First-principles data

WC in P4/nmm, +0.75% biaxial strain in the (100) plane
functional: GGA-PBEsol
computed band gap: 0.00 eV
experiment: unstrained WC (P-6m2): band gap = 0 eV (a metal, no gap)

NiCoTi6 in P-6m2, No. 187
functional: r2SCAN meta-GGA
spectral reflectance at 589 nm: 52.61 %
n at 589 nm: 3.716
k at 589 nm: 3.020
n at 193 nm: 0.872
k at 193 nm: 1.949

ScRbS2 in P63/mmc, No. 194, cell parameters taken from CsScS2
functional: DD-PBE0
computed E_g (direct): 3.691 eV

ZrHfSnSe6 in P3m1
functional: HSE06 hybrid DFT
remark: doubtful: it includes the strain energy of another functional's geometry
heat of formation: -1.15 eV per atom

Cu3TeSe3Br in R3m
functional: r2SCAN meta-GGA
average volume per atom: 23.4 Å3/atom

C18H10I2N2 in P21/c, No. 14
functional: HSE06+D3
computed band gap: 2.88 eV

SrPbAsSbO6 in F-43m, No. 216
functional: GGA-PBEsol
average volume per atom: 13.3 Å3/atom

Gd2CuO4 in I4/mmm, -2.4% uniaxial strain along [100]
functional: r2SCAN meta-GGA
near-Fermi-level density of states (DOS, window half-width ≈ 0.2 eV): 0.097 states/eV per atom
spin polarization near the Fermi level: -4.92 %
maximum spin magnetic moment on a single atom: 6.745 μ_B

Pd2Co3Fe3 in Fmmm, No. 69
functional: EAM (force field)
average volume per atom: 12.4 Å3/atom

HgIr3V2 in P4/mmm, No. 123
functional: LDA (VWN)
near-Fermi-level density of states (DOS, window half-width ≈ 0.2 eV): 0.951 states/eV per atom

Co8Fe in I4/mmm, No. 139, +1.6% [100] uniaxial strain
functional: MEAM (force field)
average volume per atom: 11.2 Å3/atom

USb2 in P4/nmm, +0.5% uniaxial strain along [100]
functional: GGA-PBEsol
spectral reflectance at 589 nm: 54.14 %
n at 589 nm: 3.550
k at 589 nm: 3.203
n at 193 nm: 1.293
k at 193 nm: 2.759